DFT results

AlMnKF6 (Pnma, no. 62) by r²SCAN+U -> atomic volume 13.4 Å^3/atom
ScNi4Au (F-43m) by DFT (r2SCAN) -> plasma energy ħω_p 3.20 eV, v_F,rms 2.31 ×10⁵ m/s, ρ_0λ product 13.9 ×10⁻¹⁶ Ω m², spin polarization of the current -4 %
Cs2RbNiBr6 (P-3m1) by r²SCAN+U+rVV10 -> average QTAIM atomic volume of Cs 37.0 Å³, average QTAIM atomic volume of Rb 28.1 Å³, average QTAIM atomic volume of Ni 11.0 Å³, average QTAIM atomic volume of Br 36.9 Å³
HgCu2Br6 (C2/c, no. 15) by r²SCAN+U+rVV10 -> n(Cu 3d) per atom summed over filled states 9.5, occupied Cu 3d band center relative to the valence band maximum -3.35 eV, n(Hg 5d) per atom summed over filled states 10, occupied Hg 5d band center relative to the valence band maximum -5.81 eV, n(Br 4p) per atom summed over filled states 5.4, occupied Br 4p band center relative to the valence band maximum -1.85 eV